Calculations on a neutral Si vacancy (site 3 of 4) in HfTi3Si4 [Pm] (32-atom cell, from the pure elements) with DFT (PBEsol) yield a formation energy E$_f$ of 3.07 eV.
With RPBE, we obtain for a neutral Co vacancy in CaCo2As2 [I4/mmm] (25-atom cell, from the pure elements) (remark: doubtful: it includes the strain energy of another functional's geometry) a formation energy E$_f$ of -0.12 eV.